DFT results

DFT (r2SCAN) run on Mo2Ni3Pt4 (C2/m) finished: Mo 4d partial density of states at the Fermi level per eV per Mo atom = 0.86, Ni 3d partial density of states at the Fermi level per eV per Ni atom = 0.57, Pt 5d partial density of states at the Fermi level per eV per Pt atom = 0.32
DFT (r2SCAN) run on La2Ni3Zn2 (C2/m) finished: La 5d partial density of states at the Fermi level per eV per La atom = 0.71, La 4f partial density of states at the Fermi level per eV per La atom = 0.085, Ni 3d partial density of states at the Fermi level per eV per Ni atom = 0.46, Zn 3d partial density of states at the Fermi level per eV per Zn atom = 0.008
DFT (r2SCAN) run on TaMnFe (Imma) finished: Ta 5d partial density of states at the Fermi level per eV per Ta atom = 0.45, Mn 3d partial density of states at the Fermi level per eV per Mn atom = 0.42, Fe 3d partial density of states at the Fermi level per eV per Fe atom = 0.43
r²SCAN+rVV10 run on La3ZrAs4 (Cmmm) finished: La 5d partial density of states at the Fermi level per eV per La atom = 0.29, La 4f partial density of states at the Fermi level per eV per La atom = 0.061, Zr 4d partial density of states at the Fermi level per eV per Zr atom = 0.64, As 4s partial density of states at the Fermi level per eV per As atom = 0.002, As 4p partial density of states at the Fermi level per eV per As atom = 0.088
DFT (r2SCAN) run on La2Fe2P2N (C2/m) finished: La 5d partial density of states at the Fermi level per eV per La atom = 0.48, La 4f partial density of states at the Fermi level per eV per La atom = 0.093, Fe 3d partial density of states at the Fermi level per eV per Fe atom = 0.77, P 3p partial density of states at the Fermi level per eV per P atom = 0.12, N 2p partial density of states at the Fermi level per eV per N atom = 0.084
DFT (r2SCAN) run on MgZr2Ni (P4mm) finished: Zr 4d partial density of states at the Fermi level per eV per Zr atom = 0.73, Ni 3d partial density of states at the Fermi level per eV per Ni atom = 0.45
DFT (r2SCAN) run on LiPa5Se8 (I-4) finished: Pa 6d partial density of states at the Fermi level per eV per Pa atom = 0.23, Pa 5f partial density of states at the Fermi level per eV per Pa atom = 1.08, Se 4p partial density of states at the Fermi level per eV per Se atom = 0.029
DFT (r2SCAN) run on Sc2Mg2Cu2AgZn (P-4m2) finished: Sc 3d partial density of states at the Fermi level per eV per Sc atom = 1.35, Cu 3d partial density of states at the Fermi level per eV per Cu atom = 0.11, Ag 4d partial density of states at the Fermi level per eV per Ag atom = 0.058, Zn 3d partial density of states at the Fermi level per eV per Zn atom = 0.013
DFT (r2SCAN) run on La2Ni2Zn (Cmmm) finished: La 5d partial density of states at the Fermi level per eV per La atom = 0.90, La 4f partial density of states at the Fermi level per eV per La atom = 0.099, Ni 3d partial density of states at the Fermi level per eV per Ni atom = 0.46, Zn 3d partial density of states at the Fermi level per eV per Zn atom = 0.017
r²SCAN+rVV10 run on NiMn2Se5 (Cmcm) finished: Ni 3d partial density of states at the Fermi level per eV per Ni atom = 0.60, Mn 3d partial density of states at the Fermi level per eV per Mn atom = 0.15, Se 4p partial density of states at the Fermi level per eV per Se atom = 0.29
DFT (r2SCAN) run on Zr3AgN (Cmcm) finished: Zr 4d partial density of states at the Fermi level per eV per Zr atom = 0.90, Ag 4d partial density of states at the Fermi level per eV per Ag atom = 0.11, N 2p partial density of states at the Fermi level per eV per N atom = 0.055
DFT (r2SCAN) run on Ca3Cd2Tl (Cmmm) finished: Ca 3d partial density of states at the Fermi level per eV per Ca atom = 0.51, Cd 4d partial density of states at the Fermi level per eV per Cd atom = 0.006, Tl 6s partial density of states at the Fermi level per eV per Tl atom = 0.033, Tl 6p partial density of states at the Fermi level per eV per Tl atom = 0.48